Calculated properties

With HSE06, we obtain for an aluminum substitutional on indium in bixbyite diindium trioxide in Ia-3 (charge +1, spin 1/2, on the In site with 6 O at a mean 2.19 Å, about C2 symmetry, nucleus: In with 6 O at 2.13 to 2.25 Å, 4.21 Å from the atom with the most spin, mean of 2 alike) (remark: the isotropic part lacks core polarization) an isotropic ¹¹⁵In hyperfine coupling a of -8.46 MHz and an axial ¹¹⁵In hyperfine coupling b (A∥ = a + 2b) of 0.26 MHz.